Calculated properties

CaO5Zn4 [Cmc2_1] was studied in the study of doping limits (r²SCAN, against HSE06's band edges), where its p-type doping limit above the valence-band top equals 0.20 eV and its n-type doping limit below the conduction-band bottom equals -0.72 eV.